{"formula": "Pca2_1 ZrO2 (011) slab in vacuum (8 cation layers)", "case": "c as the polar axis, uptake of 1 H2O per surface in a 38 Å² cell", "xc": "one-shot HSE06 on r2SCAN+rVV10 orbitals and geometries", "remark": "the same calculation in r2SCAN+rVV10 missed its lab check; includes the effect of the field from its faces' net charge; it may have no barrier to the lower form; rough, as the bare film leaves this phase; only metastable", "energy change from the bare film (per H2O taken up, negative if favorable) [eV]": -0.789}
{"formula": "slab model of the tetragonal HfO2 (110) surface (P42/nmc, free-standing, 6 cation layers)", "case": "reference cell for hkl: 3.6 × 3.6 × 5.2 Å, adsorbate loading per face: 3 H2O per 26 Å²", "xc": "PBEsol on r2SCAN+rVV10 geometries", "remark": "the same calculation in r2SCAN+rVV10 missed its lab check; the bare film was held to its symmetry", "energy change from the bare film (per H2O taken up, negative if favorable) [eV]": -1.411}
{"formula": "slab model of the tetragonal Hf0.5Zr0.5O2 (001) surface (P42/nmc, free-standing, 2 cation layers)", "case": "indexed with a = 3.6 Å, b = 3.6 Å, c = 5.2 Å, Hf and Zr on alternating planes, each surface with 2 × (2 F in place of one O) per 26 Å²", "xc": "PBEsol on r2SCAN+rVV10 geometries", "remark": "not checked against measurements; the film left that phase as it relaxed, and what it became depends on the search; the bare film was held to its symmetry", "energy change from the bare film (per O replaced by 2 F, taking up HF and giving off H2O, negative if favorable) [eV]": -2.035}